First-principles data

At the r2SCAN level, Ca/Ge co-substituted wurtzite AlN with cation-site fractions of 8.33% Ca and 8.33% Ge (σ = 0, single SQS configuration, Al40Ca4Ge4N48) (remark: not checked against measurements) shows a unit-cell parameter a of 3.161 Å and a lattice constant c of 5.068 Å.
At the CCSD(T)//ωB97X-D3(BJ) level, the gas-phase dissociative electron attachment e⁻ + Si(OtBu) → Si + OtBu⁻ (remark: not checked against measurements) shows a 0 K thermochemical threshold energy of 2.74 eV.
According to B2GP-PLYP-D3(BJ)//ωB97X-D3(BJ), the gas-phase dissociative electron attachment e⁻ + AlCl3(C2H4) → AlCl2(C2H4) + Cl⁻ (remark: not checked against measurements) has a 0 K thermochemical threshold energy of 0.90 eV.
According to PBE0-D3(BJ)//ωB97X-D3(BJ), the gas-phase dissociation Hf(NMe2)(OMe) → Hf(NMe2) + OCH3 (remark: not checked against measurements) has a BDE(0 K) of 4.96 eV.
At the r²SCAN-D4/SMD//B3LYP-D4 level, aqueous Si-O scission with H2O2 as the etching species (no O-O cleavage, Si(OSiH3)2(OH)-OSiH3 cluster for SiO2) (1 M etchant, 3 more waters treated explicitly, associative channel) (remark: this method missed its lab check) shows a Gibbs free energy barrier at 25 °C (largest rise from the reactants or any preceding minimum) of 81.0 kJ mol⁻¹ and a log10 of the pseudo-first-order Eyring rate constant per bond in s⁻¹ at 25 °C and 1 mol/L etchant of -1.4.
According to r²SCAN+rVV10, a short-circuited Pt(001)/BaTiO3(001)/Pt(001) capacitor with a tetragonal P4mm film (17 cation planes thick, ending in TiO2, at -3% biaxial strain, fcc Pt strained to fit the film, abrupt single-domain model, planes counted from the interface that the polarization points away from) (remark: not checked against measurements) has a cation–anion polar displacement along the film normal in cation plane 13 of 0.22 Å, a cation–anion polar displacement along the film normal in cation plane 14 of 0.22 Å, a cation–anion polar displacement along the film normal in cation plane 15 of 0.22 Å, a cation–anion polar displacement along the film normal in cation plane 16 of 0.19 Å and a cation–anion polar displacement along the film normal in cation plane 17 of 0.27 Å.
At the r²SCAN+rVV10 level, a (210) slab in vacuum with 26 cation layers cleaved from bulk rock-salt MgO (space group Fm-3m) (before adsorption) (remark: not checked against measurements) shows a mean nearest-neighbor cation–anion distance in cation layer 13 from the surface (two-face average) of 2.093 Å.
At the LAK on r²SCAN geometries level, an O atom (bonded to 1 In, 1 Ga and 1 Zn; 3.22 Å from the defect) at an O vacancy holding one H (charge -1; as H on metal; the missing O was bonded to 1 In, 1 Ga and 1 Zn; nearest metals Zn at 1.8 Å, In at 2.4 Å, Ga at 2.8 Å, In at 2.9 Å and Zn at 3.0 Å) in amorphous InGaZnO4 with a low mass density of 5.53 g cm⁻³ (remark: such values missed their lab check; a learned potential made the glass; metals trap two of the electrons, and in HSE06 such forms are almost never as stable as charge +1; includes a lasting rearrangement of the glass) shows a ¹⁷O C_Q of 5.61 MHz.
At the r²SCAN ΔSCF on r²SCAN+rVV10 geometries level, a surface Ru atom (bonded to 9 Ru, and to Hf of the adsorbate; 1.2 Å below the adsorbate-free surface's top heavy atom) beside the adsorbed product of the step HfCl4 → HfCl3* + Cl* on 0.25 ML O(hcp)/Ru(0001)-(2×2) (surface coverage 0.99 nm⁻²) (remark: its lab check passed, but had no case like this; the product may have lower forms) shows a Ru 3d5/2 core-level binding energy (CLBE, Fermi-level reference, aligned to one measured peak) of 279.50 eV, a ruthenium 3d5/2 core-electron binding energy shift (ΔCEBE) from the same level in the substrate of -0.50 eV, an initial-state component of the Ru 3d5/2 binding energy shift with respect to the substrate line of -0.53 eV and a final-state relaxation term in BE(Ru 3d5/2) − BE(substrate Ru 3d5/2) of 0.03 eV.
At the r2SCAN level, F-doped ZnO (P63mc, 1.39% of O sites substituted, 5.9×10²⁰ cm⁻³) (neutral dopants arranged periodically, cell fixed to the undoped r2SCAN cell) (remark: the same calculation in HSE06 missed its lab check) shows a spin-orbit correction to the optical effective mass m*_opt in a rigid-band model of the pristine host at equal electron density of 0.0 %.
At the r²SCAN on r²SCAN+rVV10 geometries level, a surface O atom (bonded to H and Si, and to Ti of the adsorbate; 0.1 Å above the adsorbate-free surface's top heavy atom; one of 2 alike) beside intact adsorbed TiF4 on α-cristobalite SiO2(101) with 4.9 Q³ silanols/nm² (surface coverage 0.61 nm⁻²) shows an initial-state Bader charge of O (no core hole) of -1.45 e, a QTAIM charge of O in the presence of the core hole, including the hole's charge of -0.87 e and an initial-state O 1s CLS range over like atoms (max − min) of 0.20 eV.
According to DD-PBE0 on r²SCAN geometries, an excess Cu atom in BPSG with B:P:Si = 3:2:14 (q = 0, average of the lowest-energy sites of the cells) (remark: not checked against measurements; the glass is a bond-switching model) has a solution energy (atomic Cu reference) of -0.39 eV.
At the RPBE//r²SCAN+rVV10 level, the reaction Si2H6(g) + H* → SiH3* + SiH4(g) (exchange with a surface group; the molecule's Si atom bonds to the surface group's H atom, and the rest of the molecule stays on the surface) at a surface P atom on slab of InP(001)-2×2 with an adlayer of H atoms (one H on each dimer, 1.39 nm² cell) (remark: not checked against measurements) shows an E_act (adsorbed reactants → TS) of 1.62 eV, a ΔE‡ relative to separated reactants of 1.89 eV, a reverse activation barrier Ea,r with respect to the adsorbed products of 1.70 eV and an overall barrier for reaction and desorption, taken as the largest uphill energy difference from any earlier to any later state of 1.89 eV.
According to B2GP-PLYP-D3(BJ)//ωB97X-D3(BJ), electron-impact ion-pair formation from gas-phase SnH(SiH3) giving Sn(SiH3)⁺ and H⁻ (remark: not checked against measurements) has a 0 K thermochemical threshold energy of 9.05 eV.
According to PBE0-D3(BJ), the gas-phase reaction AlMe2(OSiMe3) → AlMe2 + OSiMe3 (remark: not checked against measurements) has an enthalpy of bond dissociation at 298 K of 542.0 kJ mol⁻¹ and a reaction entropy at a temperature of 298 K and a pressure of 1 bar of 167 J/(mol K).
According to HSE06, an aluminum-on-nitrogen antisite defect (Al_N) in aluminium nitride (charge state 0, S = 1, approximately C_3v symmetry) (remark: such values missed their lab check; not corrected for spin contamination) has a ZFS parameter D (spin-spin only) of 3629 MHz and a magnitude of the zero-field splitting parameter E (spin-spin contribution only) of 0.00 MHz.